Calculated properties

Crystal & Symmetry & Case & Method & Result & expt. \\
\hline
TlAg2GaSe4 (thallium silver gallium selenide) & I-4 & - & r²SCAN & density 6.19 g/cm^3; decomposition energy ΔEd (compound minus competing phases) 9 meV/atom; E_coh per atom 2.99 eV/atom & - \\
W24Mo7Ge (tungsten molybdenum germanide) & Fm-3m & - & r²SCAN & enthalpy of formation 0.03 eV/atom & - \\
wurtzite aluminum nitride & - & - & r²SCAN & magnetic moment per atom 0.00 μB/atom & - \\
Tb2RuAl4Si2 (terbium ruthenium aluminum silicide) & I4/mmm & - & r²SCAN & V/N 18.8 Å^3/atom & - \\
MgAuGa & P-62m & temperature: 800 & PET-MAD, by heating in classical dynamics & transition temperature Ttr for the first symmetry change of the mean structure (uMLIP molecular dynamics) 75 K & - \\
Ca3Pd4Ge4 (calcium palladium germanide) & Immm & - & r²SCAN & theoretical band gap 0.00 eV & - \\
intermetallic SrPd2In(10-13) surface & P6_3/mmc & - & r²SCAN & work function Φ 3.47 eV & - \\
AlCr2O6 (aluminum chromium oxide) & P321 & - & r²SCAN & G 139 GPa; Young's modulus of elasticity 349 GPa & - \\
LaZn3Ge (lanthanum zinc germanide) & Cmcm & - & GGA-PBEsol & magnetic moment per atom 0.00 μB/atom & - \\
strontium selenite & Pnma & - & r²SCAN & enthalpy of formation -2.05 eV/atom & SrSeO3 (phase not stated): formation enthalpy = -1051.8 kJ/mol (298.15 K, reaction calorimetry) \\
Cd2Sn2As3P(310) surface & C2 & - & r²SCAN & surface energy 0.64 J m⁻² & - \\
YMoC2 & Pnma & - & GGA-PBEsol & density 6.84 g/cm^3; decomposition energy ΔEd (compound minus competing phases) 37 meV/atom; density of states at the Fermi level 0.38 per eV per atom & - \\